Simulation summary

At the PBEsol (partly with r2SCAN force constants) + T-matrix and Boltzmann transport level, Y on C's site in 4H-SiC (space group P63mc) (4H polytype, quasi-cubic (k) C site, charge +3, Y relaxed off the site, like an interstitial beside a vacancy, no free-carrier scattering, averaged over directions) (remark: the same calculation in r2SCAN missed its lab check on dopants that give free carriers; the defect's scattering is probably a little low; rough, as it's largely extrapolated to long waves; from a small supercell, whose images affect the defect strongly; sensitive to a small gap between the defect's levels) shows a lattice thermal conductivity κ_L (300 K, 1e21 defects/cm³) of 40.7 W/(m K).